Computed values

We ran TASK on trigonal AlOsKH6 in #149 and found that its mean electron mass is 0.87 m_e.
When monoclinic Sn2Cd2SiO8 in #12 (at a pressure of 7.5 GPa) is calculated with r2SCAN, the mean electron mass is 0.25 m_e.
We ran MS2 on tetragonal carbon bisulfide (CS2) in #136 (at a pressure of 1.5 GPa) and found that its mean electron mass is 0.95 m_e.
When orthorhombic CH4N2O in #62 is calculated with rVV10, the mean electron mass is 0.89 m_e.
We ran PBEsol on rhombohedral Ga6InP3As4 in #160 (under biaxial strain of +3% in the (0001) plane, other dimensions fixed) (remark: doubtful: the gap is so narrow that the bands may be inverted) and found that its mean electron mass is 0.03 m_e.
We ran r2SCAN on orthorhombic Al3InAsSb3 in #38 and found that its mean electron mass is 0.09 m_e.
When MgCd2Sn2O5 in Cm is calculated with PBEsol, the mean electron mass is 0.58 m_e.
We ran r2SCAN on monoclinic WMg3N4 in #12 and found that its mean electron mass is 1.25 m_e.
We ran r2SCAN on trigonal Al3Ga2InAs6 in #156 (under uniaxial strain of +1.6% in the [11-20] direction, other dimensions fixed) and found that its mean electron mass is 0.16 m_e.
We ran PBEsol on rhombohedral BiCuRb2Cs3Sb in #160 (at a pressure of 6 GPa) and found that its mean electron mass is 0.41 m_e.
When Hf2Sn2S5Se3 in P3m1 is calculated with r2SCAN+D3(BJ), the mean electron mass is 0.53 m_e.
We ran r2SCAN+rVV10 on orthorhombic WMo3Te8 in #44 (-2.4% uniaxial strain parallel to [100]) (remark: doubtful) and found that its mean electron mass is 0.48 m_e.
We ran HSE06 on BaHSeI in P63mc and found that its mean electron mass is 0.68 m_e.
We ran HSE12 on tetragonal CuMgP in #129 and found that its mean electron mass is 0.43 m_e.
We ran HSE06 on rhombohedral AuNa3S2 in #155 and found that its mean electron mass is 0.52 m_e.
We ran LDA on monoclinic Al2TeS4 in #12 (applied [010]–[100] shear of +4.5%) and found that its mean electron mass is 0.38 m_e.